compound & system & functional & remark & r(Si-O) [angstrom] & d_Si-Si [angstrom] & surface–adsorbate Si–Cl bond length [angstrom] \\
\hline
silicon (100) surface (2×1) whose dimers each carry one hydrogen atom and one OH group, with all the groups on the same side of the row & surface Si atom (bonded to O and 2 Si, and to Cl of the adsorbate; 1.5 Å below the adsorbate-free surface's top heavy atom) beside reacted SnCl4 (split into Cl3Sn (on Si) and Cl (on Si)), surface coverage 0.85 nm⁻² & r2SCAN+rVV10 & the surface is metastable, as it has a lower form; other products may be lower & 1.65 & 2.34 & 2.08 \\